Calculated properties

1. Mg₄AgPt₃Sb₄ (#215): HSE06 hybrid DFT theoretical band gap 0.00 eV